First-principles data

rhombohedral KNbO3 (space group No. 160), biaxially strained by +2% in the (11-20) plane, cell otherwise fixed by GGA-PBEsol -> lowest zone-center optical phonon frequency (negative if imaginary) 156.3 cm^-1, mean high-frequency relative permittivity 5.163, n∞ (orientational average) 2.272 [lab value: unstrained KNbO3 (Amm2): electronic permittivity = 4.69, refractive index = 2.3]
half-Heusler TiPtGe (space group F-43m), -0.8% biaxial strain in the (001) plane by r²SCAN -> lowest zone-center optical phonon frequency (negative if imaginary) 197.4 cm^-1